Calculated properties

With HSE06 on r2SCAN+rVV10 geometries, we obtain for a free-standing (010) slab of polar orthorhombic (Pca21) HfO2 with 2 cation layers (polar axis c, bare) (remark: this method missed its lab check; the k-mesh can miss a band edge) an ionisation energy (from the bulk band edge, mean of both faces) of 8.28 eV.